V6CoCu in P-6m2; WC; density of states within about 0.2 eV of the Fermi level: 1.530 states/eV per atom; spin polarisation near the Fermi level: 3.06 %; largest spin moment on one atom: 0.637 μB
SnAg2Au in Amm2; PW91; energy of formation: -0.04 eV per atom
AgLaOS in P3m1, -1.6% (0001) biaxial strain; PBE (remark: doubtful: the gap is so narrow that the bands may be crossed or inverted); computed smallest direct gap: 0.052 eV
In3Li in Pm-3m; PET-OMAD-S (machine-learned potential); volume: 22.4 Å³ per atom